{"formula": "In3 N6 Sc2 Y1", "sg": "P4/mmm", "case": "strontium-for-yttrium substitution, 1 of 4 replaced", "xc": "GGA-PBEsol", "remark": "doubtful", "total spin magnetic moment of the cell [Bohr magnetons]": 0.270, "maximum spin magnetic moment on a single atom [Bohr magnetons]": 0.044}
{"formula": "Cu1 Lu1 Se3 Sr1", "sg": "Cmcm", "case": "zirconium-for-lutetium substitution, 1 of 6 replaced", "xc": "optB88-vdW", "remark": "doubtful: the moment doesn't fit the electron count, so bands are partly filled on this k-mesh", "total spin magnetic moment of the cell [Bohr magnetons]": 0.829, "maximum spin magnetic moment on a single atom [Bohr magnetons]": 0.560}
{"formula": "Ge1 Sb2 Sc2 Te7", "sg": "P-3m1", "case": "bismuth-for-tellurium substitution (next to 3 Sc), 1 of 21 replaced", "xc": "MGGAC", "remark": "doubtful: the moment doesn't fit the electron count, so bands are partly filled on this k-mesh", "total spin magnetic moment of the cell [Bohr magnetons]": 0.778, "maximum spin magnetic moment on a single atom [Bohr magnetons]": 0.210}
{"formula": "Bi6 Ge1 O3 S5", "sg": "Cm", "case": "distant pair", "xc": "r2SCAN meta-GGA", "remark": "doubtful: the moment doesn't fit the electron count, so bands are partly filled on this k-mesh", "total spin magnetic moment of the cell [Bohr magnetons]": 2.124, "maximum spin magnetic moment on a single atom [Bohr magnetons]": 0.663}
{"formula": "Cs3 Cu1 F6", "sg": "P-1", "case": "neutral fluorine-site vacancy (site 3 of 3), periodic cell with 30 atoms", "xc": "r2SCAN meta-GGA", "total spin magnetic moment of the cell [Bohr magnetons]": 5, "maximum spin magnetic moment on a single atom [Bohr magnetons]": 1.219}
{"formula": "CaTi2O4-type magnesium aluminum oxide", "case": "ruthenium-for-aluminum substitution, 1 of 12 replaced", "xc": "r2SCAN+D3(BJ)", "total spin magnetic moment of the cell [Bohr magnetons]": 1, "maximum spin magnetic moment on a single atom [Bohr magnetons]": 0.674}
{"formula": "zinc-blende ZnS", "sg": "F-43m", "case": "cobalt-for-zinc substitution, with 25% cobalt", "xc": "r2SCAN meta-GGA", "total spin magnetic moment of the cell [Bohr magnetons]": 3, "maximum spin magnetic moment on a single atom [Bohr magnetons]": 2.430}
{"formula": "LiNbO3-type lithium tantalate", "case": "niobium-for-lithium substitution, 1 of 8 replaced", "xc": "r2SCAN meta-GGA", "total spin magnetic moment of the cell [Bohr magnetons]": 2}
{"formula": "Fe2 Mn1 Ni1", "sg": "P-6m2", "case": "neutral antisite iron on the nickel sublattice, periodic cell with 36 atoms", "xc": "r2SCAN meta-GGA", "remark": "doubtful: two programs disagree under PBEsol", "total spin magnetic moment of the cell [Bohr magnetons]": 91.03}
{"formula": "F6 Na2 Th1", "sg": "P321", "case": "neutral sodium-site vacancy, periodic cell with 27 atoms", "xc": "r2SCAN+D3(BJ)", "total spin magnetic moment of the cell [Bohr magnetons]": 1, "maximum spin magnetic moment on a single atom [Bohr magnetons]": 0.088}
{"formula": "Cd5 Hg1 Se1 Te5", "sg": "P3m1", "case": "neutral cadmium-site vacancy (site 4 of 5), periodic cell with 36 atoms", "xc": "r2SCAN meta-GGA", "remark": "doubtful", "total spin magnetic moment of the cell [Bohr magnetons]": 0.431, "maximum spin magnetic moment on a single atom [Bohr magnetons]": 0.036}
{"formula": "Mg3 O4 Zn1", "sg": "Cm", "case": "gold-for-magnesium substitution (site 1 of 3), 1 of 12 replaced", "xc": "GGA-PBEsol", "total spin magnetic moment of the cell [Bohr magnetons]": 1, "maximum spin magnetic moment on a single atom [Bohr magnetons]": 0.342}